DFT results

hexagonal GeSb4Te7 [P-3m1], +0.5% biaxial strain in the (0001) plane / rev-vdW-DF2 / strain energy: 0.340 meV per atom / average in-plane stress (tensile positive): 0.357 GPa
ordered Ga0.75Al0.25P0.75Sb0.25 [#25] / HSE06+D3(BJ)-ATM (remark: doubtful: the k-points may have missed a band edge, or a crossing of bands) / calculated Eg: 1.53 eV
scandium aluminate perovskite, ε_[001] = -1.5%, uniaxial / rigid-ion Morse (force field) / strain energy: 2.293 meV per atom / axial stress under uniaxial loading (tensile positive): -5.101 GPa
CaZn2P2 [P-3m1], +1.5% biaxial strain in the (10-10) plane / PBEsol / strain energy: 3.652 meV per atom / average in-plane stress (tensile positive): 2.286 GPa
HgBi2 [P6/mmm] / PET-OMAD-S (machine-learned potential) / mean atomic volume: 28.8 A^3/atom
Li6CTe [P-6m2] / PBEsol / N(E) within ~0.2 eV of EF: 0.110 states/eV per atom
nickel dibromide, freestanding sheet / HSE06 / calculated Eg: 3.32 eV
TiSnS4 [P3m1], -1% biaxial strain in the (0001) plane / PBE+D3(BJ) / strain energy: 2.320 meV per atom / average in-plane stress (tensile positive): -1.697 GPa
α-titanium aluminum carbide 312 / PBE / mean atomic volume: 12.8 A^3/atom
KLaTe2 [#166], ε_[1-100] = +3%, uniaxial / HSE06@PBE / calculated Eg: 2.25 eV
zirconium(IV) sulfide, freestanding sheet, -1.5% uniaxial strain along the shortest lattice vector / PBE / E_vac − E_CBM: 5.31 eV
VNiCu [#44], ε_[001] = -3%, uniaxial / vdW-DF-cx / calculated Eg: 0.00 eV